{"formula": "Sr2Si5N8", "sg": "Pmn21", "xc": "r2SCAN+rVV10", "magnetic moment [μB/atom]": 0.00}